| Compound | Space group | Functional | Result | experimental value |
|---|---|---|---|---|
| zinc-blende InN | - | DFT-r2SCAN | ρ 6.85 g cm⁻³; energy relative to competing phases 13 meV per atom; energy of cohesion 3.68 eV per atom; electronic DOS g(EF) 0.00 per eV per atom | density 6.97 g/cm³ (cubic, X-ray); InN (wurtzite, P63mc): cohesive energy 3.98 eV per atom |
| YMn2B6 (yttrium manganese boride) | Immm | DFT-r2SCAN | ρ 5.33 g cm⁻³; energy relative to competing phases 5 meV per atom; energy of cohesion 5.86 eV per atom; electronic DOS g(EF) 0.18 per eV per atom | - |
| Ti3AsN | Cmcm | DFT-r2SCAN | ρ 5.83 g cm⁻³; energy relative to competing phases -34 meV per atom; energy of cohesion 5.74 eV per atom; electronic DOS g(EF) 0.44 per eV per atom | - |
| gamma-WFe2O6 | - | r²SCAN+U | ρ 6.82 g cm⁻³; energy relative to competing phases 10 meV per atom | - |
| YScB2O6 | R-3 | DFT-r2SCAN | ρ 3.83 g cm⁻³; energy relative to competing phases 11 meV per atom; energy of cohesion 7.07 eV per atom | - |
| AgCd2GaSe4 (silver cadmium gallium selenide) | I-42m | r²SCAN+rVV10 | ρ 5.65 g cm⁻³; energy relative to competing phases 2 meV per atom; energy of cohesion 3.08 eV per atom | AgCd2GaSe4 (orthorhombic wurtzite superstructure): density 5.763 g/cm³ (calculated from lattice parameters) |
| Ti2BC | Cmcm | DFT-r2SCAN | ρ 4.68 g cm⁻³; energy relative to competing phases 34 meV per atom; energy of cohesion 6.74 eV per atom; electronic DOS g(EF) 0.36 per eV per atom | - |
| YFe2Ge2 (yttrium iron germanide) | I4/mmm | DFT-r2SCAN | ρ 6.88 g cm⁻³; energy relative to competing phases -27 meV per atom; energy of cohesion 4.72 eV per atom; electronic DOS g(EF) 0.32 per eV per atom | - |